{"compound": "a free-standing (112) film of 8 cation layers cut from tetragonal (P42/nmc) HfO2", "system": "indexed on a 3.6 × 3.6 × 5.2 Å cell, at +3% biaxial strain, bare", "method": "r²SCAN+rVV10", "remark": "not checked against measurements; it may have no barrier to the lower form; only metastable", "average bond length d_avg of surface O coordinated to 3 metal atoms [Å]": 2.11, "mean QTAIM charge of surface O with 3 nearest-neighbour cations [e]": -1.33}
{"compound": "formation of 2 H* from surface-bound H2 on the (321) facet of Mo with 2.4 Cp rings per nm² already adsorbed", "system": "supercell area of 1.67 nm²", "method": "RPBE//rev-vdW-DF2", "remark": "not checked against measurements; the layer has a lower arrangement that the search missed", "ΔEr (each adsorbed species calculated separately) [eV]": -0.86}
{"compound": "zinc-blende indium monophosphide", "space_group": "F-43m", "system": "defect pair of a nitrogen dopant on a phosphorus site and a phosphorus vacancy, charge 0, spin 1/2, about C1 symmetry, nucleus: P with 4 In at 2.54 to 2.58 Å, 6.64 Å from the atom with the most spin", "method": "r²SCAN on HSE06 geometries", "remark": "this charge is never the stable one; the isotropic part lacks core polarization", "isotropic hfcc a(³¹P) [MHz]": 76.2, "anisotropic part of the ³¹P hyperfine tensor, (A∥ − a_iso)/2 [MHz]": 7.59}
{"compound": "diamond cubic Si", "space_group": "Fd-3m", "system": "Pt on Si's site, charge +1, 1 unpaired electron", "method": "r²SCAN + T-matrix", "remark": "not checked against measurements; leaves out scattering by the defect's spin or reorientation; rough, as its electronic state depends on the k-points", "lowest resonance frequency of phonon scattering from scattering phase shifts, sharp and broad resonances alike [THz]": 1.8}
{"compound": "amorphous InGaZnO4 with 6.9 OH per nm²", "system": "band of the torsion of OH bonded to Ga (one mode per cell) at the reacting site before the step O-H* + O-AlMe2* → (O)2AlMe* + CH4 (earlier: AlMe3 monomer binds at O-H and loses Me as CH4), 1.2 nm² cell", "method": "GGA-PBEsol", "remark": "such values missed their lab check in r2SCAN+rVV10; one small patch, and a learned potential made the glass", "harmonic frequency ω [cm-1]": 426}
{"compound": "SiH4_ads + I_ads → SiH3_ads + HI_ads on the Si termination of hexagonal MoSi2(10-11)", "method": "harmonic transition-state theory on RPBE//rev-vdW-DF2", "remark": "the surface itself rearranges; only an estimate, as no saddle converged", "log10 k_fwd (s⁻¹ per site, unit coverages) at 200 °C": -4.5, "log10 k_fwd (s⁻¹ per site, unit coverages) at 300 °C": -1.8, "log10 k_fwd (s⁻¹ per site, unit coverages) at 400 °C": 0.1, "log10 kb (s⁻¹ per site, unit coverages) at 300 °C": 5.0}
{"compound": "Ta", "space_group": "Im-3m", "system": "interstitial B at the 1/2⟨111⟩ 71° mixed dislocation, Burgers vector 1/2⟨111⟩, line along ⟨111⟩, glide plane (110), one defect per 8.5 Å of line", "method": "GGA-PBEsol", "remark": "the same calculation in r2SCAN missed its lab check", "defect–dislocation binding energy, positive for attraction [eV]": 1.05}
{"compound": "3C-carborundum", "space_group": "F-43m", "system": "iron dopant on a silicon site, 3C polytype, charge +1, spin 1/2, about D2d symmetry, nucleus: C with 1 Fe at 1.89 Å and 3 Si at 1.91 to 1.92 Å, 1.89 Å from the atom with the most spin, mean of 4 alike", "method": "DD-PBE0 on HSE06 geometries", "remark": "the ground state is unsure; may be spin-contaminated", "¹³C isotropic hyperfine parameter a_iso [MHz]": -25.3, "axial component b of the carbon-13 hyperfine tensor (A∥ = a + 2b) [MHz]": -5.93, "N↑ − N↓ in the atom's Voronoi cell [electrons]": -0.077}